DFT results

Compound, Symmetry, Method, Elastic constant C33 [GPa], Elastic constant C44 [GPa], Poisson's ratio (Hill average), Longitudinal speed of sound in a polycrystal [km/s], Transverse speed of sound in a polycrystal [km/s], Elastic Debye temperature [K]
AgTi4, I4/mmm, DFT (PBEsol), 158.9, 70.55, 0.330, 5.461, 2.749, 360.0